Computed values

According to ωB97M-V//ωB97X-D3(BJ), the gas-phase ion-pair formation e⁻ + AlH(OEt) → AlH⁻ + OEt⁺ (rearranged) + e⁻ (remark: not checked against measurements) has a thermodynamic energy threshold E_thr at 0 K of 9.44 eV.

According to r²SCAN+rVV10//rev-vdW-DF2, the reaction ring-C6* → chain-C6* on Al/Rh-terminated RhAl(110) (chain-C6: a chain of bare carbon atoms, ring-C6: a ring of bare carbon atoms) (remark: not checked against measurements) has a reaction energy E_rxn, non-interacting separate adsorbates of -1.64 eV.

According to LC-ωPBE-D3(BJ)/SMD//B3LYP-D4, the aqueous Si(OSiH3)2(OH)-OH + HF + H3O⁺ reaction (Si–O cleavage, SiO2 cluster model) (3 further explicit waters, etchant at 1 mol/L, its parts already together, associative path) (remark: this method missed its lab check) has a relative Gibbs energy of transition state 5 (Si–O scission, 25 °C, separated reactants = 0) of 39.4 kJ mol⁻¹ and a free energy of the product complex with respect to the isolated reactants at 25 °C of 3.7 kJ mol⁻¹.

According to r²SCAN, an O atom (bonded to 3 In and 1 Ga; 3.78 Å from the defect) at an O vacancy (charge 0; the missing O was bonded to 3 In and 1 Zn; nearest metals Zn at 1.8 Å, In at 1.9 Å, In at 2.1 Å, In at 2.2 Å and In at 3.6 Å) in amorphous In-Ga-Zn oxide (In:Ga:Zn = 2:1:1) (remark: not checked against measurements; a learned potential made the glass; includes a lasting rearrangement of the glass; with the core hole its sign may differ) has an initial-state O 1s core-level binding energy shift relative to the O average in the defect-free film of 0.35 eV and an initial-state O 1s core-level binding energy shift relative to the same atom in the defect-free structure of -0.15 eV.

According to LDA on r²SCAN geometries, [010](101) slip in Ni2Si (nickel silicide) in Pnma, orthorhombic (between atomic planes 0.77 Å apart, axes b < a < c) (remark: not checked against measurements) has an unstable stacking energy, atoms relaxed laterally as well as along the fault normal of 795 mJ/m².

According to PBEsol on HSE06 geometries, the C_O–N_O pair in alpha-Al2O3 (charge +2, spin 1/2, about C1 symmetry, nucleus: Al with 4 O at 1.78 to 2.06 Å, 1 N at 1.97 Å and 1 C at 2.14 Å, 2.14 Å from the atom with the most spin) has a ²⁷Al nuclear quadrupole coupling constant (NQCC) of -7.09 MHz and a spin density integrated over the atom's Voronoi cell of 0.040 electrons.

At the PBE0-D3(BJ) level, the gas-phase reaction MgCp2(NMe3) → MgCp2 + NMe3 shows an interatomic distance from magnesium to the nitrogen atom of the leaving ligand in the reactant of 2.479 Å, a total bond order to the leaving ligand (Wiberg-Mayer analysis) of 0.13, an inverse compliance constant of the breaking bond of 18 N/m, a Q_Bader(L), L = leaving ligand, reactant geometry of -0.01 e and an electronic dissociation energy to frozen fragments of 79 kJ mol⁻¹.

At the r²SCAN+rVV10 level, Hf0.5Zr0.5O2 in the antipolar Pbca structure with a cation-site Ti doping level of 6.25% (clamped to the polar phase's (001) plane at +3% biaxial strain, in its own lowest orientation, one quasi-random Hf15Zr15Ti2O64 cell) shows a mean atomic charge of Ti from Bader analysis of 2.34 e, a mean atomic charge of Hf from Bader analysis of 2.73 e, a mean atomic charge of Zr from Bader analysis of 2.69 e and a mean atomic charge of O from Bader analysis of -1.34 e.